Calculated properties

Q: What does r²SCAN give for AgPdO2 [C2/m]?
A: The heat of formation is -0.4 eV atom⁻¹.

Q: What does r2SCAN+rVV10 give for CsEuS2 [P63/mmc]?
A: The heat of formation is -1.9 eV atom⁻¹.

Task: estimate the r²SCAN result for PdCuAu [I4mm].
Answer: heat of formation -0.1 eV atom⁻¹

Q: What does r²SCAN give for CuSc7Cl12 [R-3]?
A: The heat of formation is -2.0 eV atom⁻¹.

Q: What does r²SCAN give for Rb4RuO4 [I4/m]?
A: The heat of formation is -1.4 eV atom⁻¹.

Q: What does r²SCAN give for B2 TiRh?
A: The heat of formation is -0.8 eV atom⁻¹.
In experiments on TiRh (phase not stated), the formation enthalpy is -143 kJ/mol (calorimetry at 1400 K, high-temperature mixing calorimetry).

Q: What does r²SCAN give for CsRbPtF6 [P-31c]?
A: The heat of formation is -2.3 eV atom⁻¹.

Task: estimate the r2SCAN+rVV10 result for C6H7Br2N [P2_1/c].
Answer: heat of formation -0.1 eV atom⁻¹

Task: estimate the r²SCAN result for SrAu3In3 [Pmmn].
Answer: heat of formation -0.6 eV atom⁻¹

Q: What does r²SCAN give for perovskite CaCoH3?
A: The heat of formation is -0.5 eV atom⁻¹.

Task: estimate the r2SCAN+rVV10 result for Ba4PdPtCl2 [P2/m].
Answer: heat of formation -1.5 eV atom⁻¹

Task: estimate the r²SCAN result for CuPdScO4 [Imma].
Answer: heat of formation -1.7 eV atom⁻¹